Simulation summary

At the r2SCAN+D3(BJ) level, Bi4 Cl4 O1 S1 Se2 (Cm) (+1.5% uniaxial strain parallel to [001]) shows a longest center-to-vertex distance in the Bi coordination polyhedron of 3.139 angstrom and an average Poisson strain of -0.415 %.

At the rVV10 level, Bi1 S6 Sb3 (Cm) (pressurized to 1.5 GPa) (remark: doubtful) shows a longest center-to-vertex distance in the Bi coordination polyhedron of 2.922 angstrom.

According to r2SCAN, Bi2 Ni1 (C2/m) (+0.8% uniaxial strain parallel to [001]) has a longest center-to-vertex distance in the Bi coordination polyhedron of 2.957 angstrom and an average Poisson strain of -0.203 %.

At the r2SCAN+D3(BJ) level, alpha-Bi2SeO5 (Aem2) shows a longest center-to-vertex distance in the Bi coordination polyhedron of 2.257 angstrom.